According to PET-OMat-S (machine-learned potential), tetragonal As1 Ge1 Ta1 (P4/nmm, No. 129) has a lowest zone-center optical phonon frequency (negative if imaginary) of 96.24 cm-1.

At the DFT (PBEsol) level, cubic Ce1 In1 Pd2 (Fm$\bar{3}$m, No. 225) shows a lowest zone-center optical phonon frequency (negative if imaginary) of 32.40 cm-1.

At the DFT (r2SCAN) level, trigonal Cd1 Hg1 S3 Zn1 (P3m1, No. 156) shows a lowest zone-center optical phonon frequency (negative if imaginary) of 25.77 cm-1.

According to MACE-MPA-0 (machine-learned potential), orthorhombic Ag3 Ni5 (Pmm2, No. 25) has a lowest zone-center optical phonon frequency (negative if imaginary) of 56.62 cm-1.

At the PET-OMat-S (machine-learned potential) level, monoclinic C2 Ti5 W1 (Pm, No. 6) shows a lowest zone-center optical phonon frequency (negative if imaginary) of 91.52 cm-1.

According to MACE-MPA-0 (machine-learned potential), trigonal As2 Cs5 Rb1 (P3m1, No. 156) has a lowest zone-center optical phonon frequency (negative if imaginary) of 24.50 cm-1.

According to DFT (PBEsol), VCoGe (I4mm) has a lowest zone-center optical phonon frequency (negative if imaginary) of 185.0 cm-1.

At the PET-OMat-S (machine-learned potential) level, tetragonal Al3 Fe1 Rh2 (P4/mmm, No. 123) shows a lowest zone-center optical phonon frequency (negative if imaginary) of 119.2 cm-1.

At the vdW-DF level, orthorhombic Mo1 O12 W3 (Pmmm, No. 47) shows a lowest zone-center optical phonon frequency (negative if imaginary) of -389.7 cm-1.

According to DFT (r2SCAN), Ti5Li3 (P4/mmm) has a lowest zone-center optical phonon frequency (negative if imaginary) of 28.16 cm-1.

According to PET-OMat-S (machine-learned potential), orthorhombic Al7 Cu2 Ni5 (Cmmm, No. 65) has a lowest zone-center optical phonon frequency (negative if imaginary) of 46.60 cm-1.

At the PET-OMat-S (machine-learned potential) level, tetragonal Fe3 Mn2 Ni3 Pd2 (P4/mmm, No. 123) shows a lowest zone-center optical phonon frequency (negative if imaginary) of 58.96 cm-1.

According to r²SCAN+D3(BJ), triclinic C$_{12}$H$_{12}$N$_{2}$Te$_{2}$ (P$\bar{1}$, No. 2) (at 4 gigapascals) has a lowest zone-center optical phonon frequency (negative if imaginary) of 56.27 cm-1.

According to r²SCAN+D3(BJ), monoclinic C$_{6}$H$_{8}$N$_{2}$O$_{2}$ (P2$_{1}$/c, No. 14) (at 1.5 gigapascals) has a lowest zone-center optical phonon frequency (negative if imaginary) of 63.55 cm-1.

At the DFT (PBEsol) level, ZrB12 (Fm-3m) shows a lowest zone-center optical phonon frequency (negative if imaginary) of 184.4 cm-1.

According to MACE-MPA-0 (machine-learned potential), cubic Ag1 Au1 Cu1 In1 (F$\bar{4}$3m, No. 216) has a lowest zone-center optical phonon frequency (negative if imaginary) of 87.64 cm-1.